Simulation summary

formula & space group & theory & result \\
\hline
rhombohedral ordered In₀.₅Al₀.₅Sb₀.₅As₀.₅ & R3m, #160 & r²SCAN+rVV10 & calculated minimum direct band gap 0.45 eV \\
monoclinic Au₃Mg₂O₆Sb & C2/m, #12 & HSE06 & calculated minimum direct band gap 1.70 eV; calculated band gap in the presence of spin-orbit coupling 1.44 eV; theoretical density 9.13 g/cm³; ΔE vs. competing phases -2 meV/atom \\